{"formula": "HfPt2Ni", "sg": "P4/mmm", "case": "Sc substituting for Hf, 1 in 8", "xc": "PBEsol", "remark": "doubtful", "electronic DOS in a window of about ±0.4 eV centered on the Fermi energy [states/eV per atom]": 0.232}